Simulation summary

HSE predicts that InBF4 [Pnma] has a calculated direct band gap of 5.38 eV. HSE predicts that CsRbPtAs$_{2}$ [Cmcm] has a calculated direct band gap of 1.37 eV. HSE predicts that Sr$_{2}$Bi$_{2}$Sn$_{3}$I$_{10}$ [R$\bar{3}$m] has a calculated direct band gap of 0.45 eV. PBE0 gives K2Mg(CO3)2 [Cm] a calculated direct band gap of 6.79 eV and a D$_{calc}$ of 2.50 g/cm^3. Measurements on K2Mg(CO3)2 (R-3m) find a density of 2.671 g/cm³ (single crystal). HSE gives Ra$_{2}$LaTaO$_{6}$ [Fm$\bar{3}$m] a calculated direct band gap of 5.04 eV, a D$_{calc}$ of 8.63 g/cm^3 and an energy relative to the most stable decomposition products of -24 meV per atom. HSE predicts that CaMgO2 [R-3m] has a calculated direct band gap of 6.12 eV. HSE predicts that CuBr [Pm$\bar{3}$m] has a calculated direct band gap of 2.55 eV. In experiments on CuBr (cubic, F-43m), the band gap is 2.94 eV (300 K, direct). r²SCAN predicts that K$_{3}$VO$_{4}$ [Pmn2$_{1}$] has a calculated direct band gap of 4.40 eV.